Computed values

carbon (Fd-3m), complex of substitutional beryllium and substitutional aluminum, charge 0, spin 1/2, about Cs symmetry, nucleus: C with 4 C at 1.50 to 1.55 Å, 1.5 Å from the atom with the most spin by DD-PBE0 on HSE06 geometries → ¹³C Fermi contact term a -11.7 MHz, ¹³C anisotropic hyperfine parameter b (A∥ = a + 2b) 1.45 MHz, N↑ − N↓ in the atom's Voronoi cell 0.002 electrons
half-monolayer (2×1) phase of O in triply coordinated sites on W(110), C atom (in C6H14N; bonded to 3 H and C; one of 4 alike) of the adsorbed product of the step SiH3(NiPr2) → SiH3* + NiPr2*, coverage 0.88 × 10¹⁴ cm⁻² by r²SCAN ΔSCF on r²SCAN+rVV10 geometries (remark: its lab check passed, but had no case like this; the product may have lower forms) → EB(C 1s) (EF = 0, calibrated to one experimental line) 284.29 eV
uncovered (110) face of molybdenum, O atom (bonded to N, and to Mo of the surface) of intact adsorbed Co(CO)3(NO), coverage 0.89 × 10¹⁴ cm⁻² by r²SCAN on r²SCAN+rVV10 geometries → Bader charge on O in the ground state -0.61 e, QTAIM charge of O in the presence of the core hole, including the hole's charge -0.46 e, ΔN_Bader of the adsorbate (core-hole state minus ground state, overestimates charge transfer) 0.81
a-InGaO (In:Ga = 1:2), O atom (bonded to 2 In and 2 Ga; to 2 In and 1 Ga without the defect; 2.48 Å from the defect) at an O vacancy holding one H (charge -1; as H on metal; the missing O was bonded to 1 In and 3 Ga; nearest metals Ga at 1.7 Å, Ga at 1.9 Å, Ga at 2.2 Å, In at 2.5 Å and Ga at 3.4 Å) by LAK on r²SCAN geometries (remark: such values missed their lab check; a learned potential made the glass; it may ionize in a larger cell; metals trap two of the electrons, and in HSE06 such forms are almost never as stable as charge +1) → ¹⁷O quadrupole coupling C_Q (eQV_zz/h) -2.68 MHz
Al vacancy near the Si3N4/Al0.25Ga0.75N interface, polar faces of Al0.25Ga0.75N, IF 1, metal-face (0001) Al0.25Ga0.75N against Si3N4, depth 5.8 Å in Al0.25Ga0.75N, NN: 4 N by hybrid DFT (HSE06) (remark: one site in one model) → total spin magnetization in charge state -2 1 μ_B, d(N–N), shortest across the vacancy in the -2 charge state 3.55 angstrom, peak single-atom spin from Hirshfeld population analysis, on N, in the -2 charge state 0.73 μ_B
a Ga dangling bond (backed by three N) near the interface of Si3N4 on GaN(1-100), 0.6 Å into the GaN from interface 1 by TASK (remark: one site in one model; the same calculation in HSE06 failed its lab check on Si and SiC) → spacing of the (q/q−1) and (q+1/q) charge transition levels, U_eff = ε(q/q−1) − ε(q+1/q), at q = 0 0.64 eV
SiH2I adsorbed on the Si-terminated NbSi2(10-12) surface pre-covered by 16.9 Nb nm⁻², surface cell area 1.53 nm² by rev-vdW-DF2 (remark: an adsorbed state may be short-lived; the layer has a lower arrangement that the search missed; the layer is metastable) → net atoms-in-molecules (AIM) charge of the adsorbate -0.91 e, ΔΦ_ads 0.50 eV, highest-frequency harmonic mode of the adsorbate 1406 cm⁻¹
4H-silicon carbide (P63mc), complex of a gallium substitutional on silicon and a beryllium substitutional on silicon, 4H polytype, charge 0, spin 1/2, on the hexagonal site of Si and the hexagonal site of Si, about C1 symmetry, nucleus: Si with 4 C at 1.86 to 1.90 Å, 1.86 Å from the atom with the most spin by DD-PBE0 on HSE06 geometries (remark: not fully relaxed; probably depends on the cell's size; the isotropic part lacks core polarization) → ²⁹Si Fermi contact term 10.2 MHz, axial component b of the ²⁹Si hyperfine tensor (A∥ = a + 2b) 0.19 MHz
hafnium diselenide (P-3m1), cleavage along the (0001) plane, 1T polytype, split across a 3.10 Å interplanar gap, selenium exposed on both sides by r²SCAN+rVV10 → decohesion energy without relaxation at a separation of 1.05 Å beyond the equilibrium interplanar spacing 0.124 J/m^2, decohesion energy without relaxation at a separation of 1.4 Å beyond the equilibrium interplanar spacing 0.164 J/m^2, decohesion energy without relaxation at a separation of 1.9 Å beyond the equilibrium interplanar spacing 0.206 J/m^2, decohesion energy without relaxation at a separation of 2.6 Å beyond the equilibrium interplanar spacing 0.243 J/m^2, decohesion energy without relaxation at a separation of 3.6 Å beyond the equilibrium interplanar spacing 0.271 J/m^2, decohesion energy for complete rigid separation 0.308 J/m^2
chlorinated α-Al2O3(0001), with 5.1 terminal Cl and 5.1 bridging OH per nm², C atom (in C9H24HfN3; bonded to 3 H and C; one of 3 alike) of the adsorbed product of the step O-H* + Hf(NEtMe)4 → O-Hf(NEtMe)3* + HNEtMe, coverage 0.73 × 10¹⁴ cm⁻² by HSE06 ΔSCF on r²SCAN+rVV10 geometries (remark: not checked against measurements; the product may have lower forms) → ΔBE(C 1s) vs. C bonded to 3 H and 1 C in Hf(NEtMe)4(g) 1.15 eV
reaction Ni(CH3CH(CH2)CH3)Cl* → Ni(CH3C(CH2)CH3)Cl* + H* on Al-terminated NiAl(100) by rev-vdW-DF2 (remark: this method missed its lab check; the barrier may be too low, as DFT didn't follow the whole path) → activation energy from the adsorbed reactant 0.32 eV
α-cristobalite SiO2(101) with a single-silanol density of 4.9 nm⁻², gain peak (mostly the O-H stretch of hydrogen-bonded OH bonded to Si; the lower in wavenumber of 2 such) in the infrared difference spectrum (after less before, reacting groups only, field normal to the surface, 20 cm-1 line width) of the step O-SiMe3* + SiH(NMe2)3 → O-SiH(NMe2)2* + SiMe3(NMe2) (earlier: SiMe3(NMe2) binds at O-H and loses NMe2 as HNMe2), cell area 1.6 nm² by r²SCAN+rVV10 (remark: such values missed their lab check in r2SCAN+rVV10; the product may have lower forms) → ω_harm 2756 cm⁻¹